{"formula": "adsorbate-free Au(111) surface", "case": "ordered monolayer of the amine C4H11N (R-NH2 → RNH2*, R = butyl), molecular coverage 5.49 nm⁻², 2 per periodic cell", "xc": "BEEF-vdW on rev-vdW-DF2 geometries", "remark": "not checked against measurements; without the herringbone reconstruction; not every molecule is bonded to the surface", "reaction energy per molecule (from the uncoated surface and the gas, negative if favourable) [eV]": -0.57}
{"formula": "the reaction CH3CH2I* → C2H5* + I* on Ru(0001) precovered with 2.9 tmm per nm²", "case": "1.02 nm² cell, tmm: trimethylenemethane", "xc": "harmonic transition-state theory on rev-vdW-DF2", "remark": "this method missed its lab check on clean surfaces' barriers", "log10 of the forward rate constant in s⁻¹ (200 °C)": 2.9, "log10 of the forward rate constant in s⁻¹ (300 °C)": 4.4, "log10 of the forward rate constant in s⁻¹ (400 °C)": 5.5, "log10 of the backward rate constant in s⁻¹ (300 °C, per site at unit coverages)": -7.6, "log10 of the reaction probability per collision from the gas (300 °C, if the layer doesn't block it)": -9.1}